formula & symmetry & system & method & remark & result \\
\hline
O-adsorbed Ru(10-10) (θ = 6.5 O/nm², initially adsorbate-free surface) & - & 0.92 nm² surface cell & rev-vdW-DF2//r²SCAN+rVV10 & r2SCAN+rVV10 missed its lab check on level shifts; r2SCAN+rVV10's magnetism here may be an artefact & electronic work function 5.81 eV; ΔWF vs. unmodified surface 0.80 eV \\
interstitial O$_{2}$ in amorphous In-Ga-O (In:Ga = 1:1) & - & - & r²SCAN & a learned potential made the glass; not checked against measurements, and a related check on crystals missed & standard deviation over sites beside voids of the effective correlation energy U 0.44 eV \\
(50-52) twin boundary in WC-type WC & - & - & PBEsol with spin–orbit coupling + Landauer transport & the same calculation in r2SCAN missed its lab check on pure metals' clean boundaries & specific resistance 9.99 fΩ m²; average reflection probability R 73.4 %; area-normalised Landauer conductance, G/A 0.07350 ×10¹⁵ S/m² \\
polar orthorhombic (Pca21) HfO2 with Mg on 3.12% of the cation sites and compensating vacancies on 1.56% of the O sites & - & stress-free, one quasi-random Hf31MgO63 cell, uniform polarization reversal through the tetragonal structure & r²SCAN+rVV10 & - & mean anion displacement relative to the cations 0.541 Å; path-averaged effective charge of an anion -1.94 e \\
non-crystalline InGaZnO$_{4}$ formed by cooling at 270 kelvin per picosecond & - & O atom (bonded to 1 In, 1 Ga and 2 Zn; 3.69 Å from the defect) at an O vacancy holding one H (charge +1; as H on metal; the missing O was bonded to 2 In and 2 Ga; nearest metals Ga at 1.8 Å, In at 2.1 Å, Ga at 2.3 Å, In at 2.5 Å and In at 3.6 Å) & HSE06 on r²SCAN geometries & such values missed their lab check; a learned potential made the glass & C_Q(¹⁷O) 2.75 MHz \\
Si$_{4}$O$_{5}$N$_{2}$ with an amorphous structure & - & one Ne atom, diffusion-path bottleneck for a single cell, surrounding ring of 7 Si, 3 N and 4 O, nearest atom of the undisturbed glass 2.2 Å from the centre, closest gas–glass pair Ne–O at 2.40 Å, evaluated at the transition state & r²SCAN+rVV10 & a learned potential made the glass & maximum guest harmonic frequency in the frozen-host approximation 280 cm⁻¹; 2nd highest harmonic normal-mode frequency of the gas species with the glass network fixed 140 cm⁻¹ \\
Si & - & Tc$_{\mathrm{Si}}$ defect, charge +1, spin 1, about Td symmetry, nucleus: Si with 3 Si at 2.36 Å and 1 Tc at 2.42 Å, 2.42 Å from the atom with the most spin, mean of 4 alike & PBEsol on HSE06 geometries & not fully relaxed; another electronic state than HSE06's; not a gapped ground state in this method; the isotropic part lacks core polarization & A$_{iso}$(²⁹Si) 7.46 MHz; anisotropic HF interaction constant b for ²⁹Si (defined by A∥ = a + 2b) 0.45 MHz \\
o-HfO$_{2}$ & Pca2$_{1}$, orthorhombic & Zr$_{\mathrm{i}}$ defect, at the energy minimum of the migration path & r²SCAN & depends on the cell's size; a rival form or path lies close; not checked against measurements & lowest principal value of the defect elastic dipole, q = +4, Fermi energy at the valence-band maximum (expansion positive) 29.3 eV; intermediate principal value of the elastic dipole tensor (positive = expansive) for charge state +4, Fermi level at the VBM 38.1 eV; largest principal value of the elastic dipole tensor in charge state +4 with the Fermi level at the VBM (positive for lattice expansion) 54.6 eV \\
tetragonal MoSi$_{2}$ & I4/mmm, tetragonal & free-standing 1.36 nm thick (110) film, 6 ML, T = 300 K, I ∥ [1-10] & r²SCAN & not checked against measurements & G$_{ball}$/W 5.28 G₀/nm; area-normalized ballistic conductance 0.301 ×10¹⁵ S/m²; ballistic conductance per area normalized to the bulk value 2.67; ratio of electrical conductivity to that of the bulk for a common constant relaxation time 1.79 \\
α-quartz SiO2 & P3221 & interstitial B, charge +2, spin 1/2, about C1 symmetry, nucleus: Si with 4 O at 1.56 to 1.71 Å and 1 B at 2.33 Å, 2.33 Å from the atom with the most spin & r²SCAN on HSE06 geometries & this charge is never the stable one & spin-up minus spin-down electron count in the atom's Voronoi cell 0.005 electrons \\
bare (0001)-oriented cobalt surface & - & surface Co atom (bonded to 9 Co, and to 2 O of the adsorbate; 0.2 Å above the adsorbate-free surface's top heavy atom) beside reacted H2O2 (split into 2 × OH (on Co)), θ = 1.19 nm⁻² & PBEsol ΔSCF on r²SCAN+rVV10 geometries & other products may be lower; about the mean of a spin-split line & Co 2p3/2 CLS relative to the substrate component -0.17 eV \\
interstitial H near the interface of SiO2 on Si(001) under 1.5% biaxial tension & - & 8.2 Å into the Si from interface 1, bonded to 2 Si at charge +1, bonded to 1 Si at charge -1 & HSE06 & one site in one model; a metastable level; this method missed its lab check & energy level above the valence band of silicon for a vertical change of charge state from 0 to +1 0.64 eV; reorganisation energy released in charge state +1 after vertical charge transition from 0 0.06 eV; ΔQ between the relaxed geometries of charge states +1 and 0 1.0 amu^½ Å \\
BPSG oxide with atomic ratios B/Si = 3/14 and P/Si = 2/14 (simulation cell Si$_{28}$B$_{6}$P$_{4}$O$_{75}$) & - & one H2O molecule, at the minimum-energy site of one simulation cell, centre 1.93 Å from the closest atom of the guest-free glass, closest contact H···O = 1.44 Å & r²SCAN+rVV10 & not checked against measurements; the glass is a bond-switching model & dissolution energy (referenced to the free gas, negative if favorable) -0.73 eV; ZPE term in the dissolution energy 0.15 eV \\
Ruddlesden-Popper Sr3Hf2O7 & - & (001) film at 0% biaxial strain, space group Cmc21 & r²SCAN+rVV10 & not checked against measurements & energy of the strained cell relative to the stress-free cell 0.4 meV per formula unit; mean in-plane stress (positive for tension) 0.0 GPa \\
the reaction CHOH* → COH* + H* on Co/Si-terminated CoSi(100) & - & - & harmonic transition-state theory on r²SCAN+rVV10//rev-vdW-DF2 & the same calculation in rev-vdW-DF2 missed its lab check on barriers; the slab's lower magnetic state isn't used & log10 k$_{fwd}$ (s⁻¹) at 200 °C 6.1; log10 k$_{fwd}$ (s⁻¹) at 300 °C 7.3; log10 k$_{fwd}$ (s⁻¹) at 400 °C 8.2; log10 of the backward rate constant in site⁻¹ s⁻¹ at 300 °C and unit coverages 11.3 \\
gas-phase reaction SnCl3(NEt2) → SnHCl3 + EtN=CHMe & - & - & ωB97M(2)//PBE0-D3(BJ) & not checked against measurements & reaction enthalpy at 298 K 87.6 kJ/mol \\